Computed values

ordered Hg<sub>0.8</sub>Cd<sub>0.2</sub>Se<sub>0.2</sub>Te<sub>0.8</sub> (space group R3m, rhombohedral), strained +3.6% in shear between [11-20] and [0001] by GAM -> energy relative to the unstrained cell 1.512 meV/atom, shear stress 0.353 GPa
rhombohedral Al<sub>4</sub>C<sub>3</sub> (space group R-3m, rhombohedral), strained +1.8% in shear between [0001] and [11-20] by rVV10 -> energy relative to the unstrained cell 1.245 meV/atom, shear stress 1.886 GPa